Computed values

Task: estimate the PBEsol result for W on the Hf site in Hf2NbMo3 (R-3m) (substitution level 1/8).
Answer: substitution energy 1.29 eV

Q: What does r²SCAN give for Fe on the Ti site (site 2 of 2) in HfTi2SiO8 (Cmm2) (substitution level 1/4) (remark: doubtful)?
A: The substitution energy is 6.10 eV.

Task: estimate the PBEsol result for Tl on the Hg site in Cd3HgSe4 (Pmn21) (substitution level 1/4).
Answer: substitution energy 0.48 eV

Task: estimate the GAM result for Zn on the In site in Rh2PtIn (P4/mmm) (substitution level 1/8) (remark: doubtful: it includes the strain energy of another functional's geometry).
Answer: substitution energy 0.48 eV